r2SCAN+rVV10 predicts that a freestanding (010)-oriented brookite (Pbca) TiO₂ film 6 cation layers thick (planes indexed using lattice constants 9.2, 5.4, 5.1 Å, after adsorption of 2 H₂O on each face of the 47 Å² cell) (remark: not checked against measurements; sensitive to the arrangement of H; the k-mesh can miss a band edge) has an ionization energy averaged over both surfaces of 7.22 eV, an E_ea averaged over the two sides of 4.18 eV and a calculated band gap (counting any surface states) of 3.0 eV.
r2SCAN+rVV10 gives a free-standing (111) film of 6 cation layers cut from monoclinic (P21/c) Hf0.5Zr0.5O2 (Hf and Zr in alternate planes, bare, doped with 1 Ti for Hf per 49 Å² cell, dopants in the second cation layer) (remark: not checked against measurements; the k-mesh can miss a band edge) a vacuum level on the side nearer the dopants minus the valence band edge energy of 7.11 eV, an ionisation energy of the far face of 7.00 eV, an EA (surface nearest the dopants) of 3.82 eV, an electron affinity of the far surface of 3.70 eV and a calculated band gap (counting any surface states) of 3.3 eV.
one-shot HSE06 on r2SCAN+rVV10 orbitals and geometries predicts that an antipolar Pbca Hf₀.₅Zr₀.₅O₂ (211) slab in vacuum (5 cation layers) (Miller indices referred to a 10.0 × 5.2 × 5.1 Å cell, alternating Hf and Zr planes, 4 O replaced by NH per 90 Å² cell on each surface) (remark: this method missed its lab check; sensitive to the arrangement of H; the k-mesh can miss a band edge) has an IE from the bulk valence band edge (higher-E_vac face) of 7.35 eV and a bulk-referenced ionization potential on the side with the lower vacuum level of 7.30 eV.